## Rb2MgClBr3 (Immm), (100) surface, 10.0 Å film
r²SCAN+D3(BJ) results
surface energy γ: 0.28 J/m2

## hexagonal MgNi2In intermetallic (No. 194), (10-10) surface plane, 11.1 Å film
r²SCAN results
surface energy γ: 1.78 J/m2

## rhombohedral NiAgAl3 intermetallic (No. 160), (11-20) surface plane, 8.5 Å film
MACE-MPA-0 (machine-learned potential) results
surface energy γ: 1.04 J/m2

## orthorhombic Nb5Ru6Pd intermetallic (No. 71), (001) surface plane, 6.4 Å film
r²SCAN+SOC results
remark: doubtful: it includes the strain energy of another functional's geometry
surface energy γ: 2.71 J/m2

## Ca5Zn4Ga (P4/mmm), (101) surface, 10.6 Å film
vdW-DF results
remark: doubtful: it includes the strain energy of another functional's geometry
surface energy γ: 1.01 J/m2

## tetragonal ordered Cd0.5Hg0.5S (No. 115), (100) surface plane, 10.4 Å film
PBEsol results
surface energy γ: 0.34 J/m2

## monoclinic Au5Cu4Ga2 intermetallic (No. 12), (100) surface plane, 12.8 Å film
GAM results
remark: doubtful: it includes the strain energy of another functional's geometry
surface energy γ: 1.04 J/m2

## cubic TiNb2Mo intermetallic (No. 225), (110) surface plane, 4.5 Å film
LDA results
remark: doubtful: it includes the strain energy of another functional's geometry
surface energy γ: 2.41 J/m2